Calculated properties

With PBE0-D3(BJ)//ωB97X-D3(BJ), we obtain for gaseous Rh(MeCp) (remark: the singlet is spin-contaminated, so the true gap may be twice this) an energy of the singlet relative to the triplet of 25.5 kJ/mol.
With B3LYP-D4/C-PCM with no outer waters, we obtain for the [Zn(C2H3N)(H2O)5]2+ cation in aqueous media (octahedral, singlet, ligand bound by 1 N; ligand, in any protonation state: acetonitrile) a bond length from Zn to the ligand's N of 2.091 Å, a shortest bond length from Zn to water of 2.130 Å and a longest bond length from Zn to water of 2.145 Å.
With transition-state theory on r2SCAN+rVV10, we obtain for the reaction Mo(PhEt)2 → Mo(PhEt)* + PhEt* (Mo(PhEt)2 = bis(ethylbenzene)molybdenum) at a full inhibitor layer of butylphosphonic acid (bound by BuPO3H2 → PC4H10O3* + ½ H2; 5.9 per nm²) on Mo (110), bare (1.54 nm² cell, gas at 10 Pa) (remark: not checked against measurements; a structure isn't fully relaxed; a surface atom is drawn up, over an unknown barrier; from a constrained structure, not a true saddle; its electronic state is in doubt; the final products' energy is unknown; with estimated vibrations) a log10 of the net rate per site in s⁻¹, ignoring competing reactions (150 °C) of -100.9, a log10 of the net rate per site in s⁻¹, ignoring competing reactions (250 °C) of -81.8 and a log10 of the net rate per site in s⁻¹, ignoring competing reactions (350 °C) of -68.8.
Calculations on Ti randomly substituted for Al in titanium trialuminide (I4/mmm) (D022 structure, 3.1 per 100 lattice sites, or 4% of the Al sites) with DFT-PBEsol yield a density of 3.49 g/cm³ and a volume change from the perfect crystal with as many sites (uncertain by 0.5 points or more) of 0.5 %.
With PBEsol ΔSCF on r2SCAN+rVV10 geometries, we obtain for a surface Ru atom (bonded to H and 9 Ru, and to C of the adsorbate; level with the adsorbate-free surface's top heavy atom; one of 2 alike) beside reacted HfCp2Cl2 (split into C10H10ClHf (on Ru) and Cl (on Ru)) on bare Ru(0001) (coverage 0.99 per nm²) (remark: its lab check passed, but had no case like this; other products may be lower) a core-level Ru 3d5/2 binding energy (from the Fermi level, calibrated to one measured line) of 279.78 eV and a core-level Ru 3d5/2 binding-energy shift (relative to the substrate's own line) of -0.21 eV.
Calculations on N-site O in wurtzite aluminum nitride (charge -1) with DFT (r2SCAN) (remark: such values missed their lab check) yield an initial-state N 1s binding-energy shift from the perfect crystal (one atom 4.2 Å from the defect's centre) of -0.89 eV.
Calculations on Si-site Fe in α-quartz silica (P3221) (charge +1, spin 3/2, about C2 symmetry) with DD-PBE0 on HSE06 geometries yield a net spin on all the Fe atoms of 3.25 electrons, a net spin on all the O atoms of -0.29 electrons and a net spin on all the Si atoms of 0.05 electrons.
Calculations on Ru replacing Al at the coincidence heterointerface of RuAl(110) and the Ta-terminated (0001) face of WC-prototype TaN (one antisite atom per 1.51 nm², matched at 6:10 surface cells, rotated by 24.7°, TaN strained by 1.6% and -0.5%) with DFT-PBEsol (remark: the same calculation in r2SCAN missed its lab check; an idealized interface, with no sites tried inside the TaN; the conductor would break within itself first) yield a Rice-Wang change in the work of separation per antisite atom (negative if embrittling) (antisite atom on the RuAl fracture surface) of 0.91 eV.